Simulation summary

1. WGe5C6 [C222], on the lattice of WSi5C6: MGGAC density of states within about 0.4 eV of the Fermi energy 0.337 states/eV per atom
2. orthorhombic CdMg₂Sc₆Zn₃ [Cmmm]: r²SCAN+SOC density of states within about 0.4 eV of the Fermi energy 0.805 states/eV per atom
3. Y6AsPS4 [C2/m]: optPBE-vdW density of states within about 0.4 eV of the Fermi energy 0.390 states/eV per atom, excess enthalpy over a mechanical mixture of P-3m1 Y₃AsS₂ and P-3m1 Y₃PS₂ 1.054 meV per atom
4. tetragonal Au₂CdCuSc₂ [I4/mmm]: DFT-LDA density of states within about 0.4 eV of the Fermi energy 0.342 states/eV per atom
5. trigonal Ge₃Hg₄S₄Sn [P3m1]: AM05 density of states within about 0.4 eV of the Fermi energy 0.152 states/eV per atom
6. monoclinic Nb₃Pd₈Ta [C2/m]: DFT (PBEsol) density of states within about 0.4 eV of the Fermi energy 0.622 states/eV per atom, Voigt–Reuss–Hill shear modulus 89.00 GPa, isotropic Young's modulus in the Voigt–Reuss–Hill (VRH) scheme 235.9 GPa, highest Γ-point phonon frequency of the simulation cell 229.7 cm-1, excess enthalpy over a mechanical mixture of Immm TaPd₂ and Immm NbPd₂ -0.005 meV per atom, Poisson's ratio ν_H in the Hill approximation 0.325
7. MnIr3Al2 [P-3m1]: DFT (PBEsol) density of states within about 0.4 eV of the Fermi energy 0.350 states/eV per atom, DOS spin polarization near E_F 74.82 %, maximum local spin moment 3.409 μB
8. orthorhombic Fe₅Ti [Cmmm]: AM05 (remark: doubtful) density of states within about 0.4 eV of the Fermi energy 0.783 states/eV per atom, DOS spin polarization near E_F -9.22 %, maximum local spin moment 2.234 μB